Simulation summary

W2MoSe2Te4 [P3m1], neutral W vacancy (next to 6 Se), 36-atom cell, from the pure elements; HSE (remark: doubtful: it includes the strain energy of another functional's geometry); formation enthalpy: 5.0 eV
Ca2PtO4 [Pbam], neutral O vacancy (next to 4 Ca and 1 Pt), 28-atom cell, from the pure elements; GGA-PBEsol; formation enthalpy: 3.7 eV
CrPd$_{3}$Cu$_{3}$ [No. 176], (0001) facet, 11.0 Å thick film; GAM (remark: not the ground state); electron work function: 4.7 eV
Zr$_{3}$S$_{2}$Te$_{3}$Se [No. 1]; r²SCAN+D3(BJ); mean Te–neighbor distance (3 nearest neighbors): 2.911 Å
Sn4Ge4SeSTe6 [P-1, no. 2]; r²SCAN; E$_{f}$: -0.1 eV atom⁻¹
Ba2Sc2Sb2P [I4/mmm], neutral P-on-Sb antisite, 35-atom cell; r²SCAN+SOC; mean density of states in a window of roughly ±0.4 eV centred on E$_{F}$: 0.759 states/eV per atom
Sc$_{6}$SiSe$_{3}$S$_{2}$ [No. 12]; HSE; theoretical bandgap energy: 0.0 eV
Mg$_{2}$Y$_{3}$Sc [No. 123]; r²SCAN+SOC; mean density of states in a window of roughly ±0.2 eV centred on E$_{F}$: 1.325 states/eV per atom